DFT results

Crystal, Space group, Functional, Formation energy [eV atom⁻¹]
Ge3Si5, Pmm2, r2SCAN, 0.01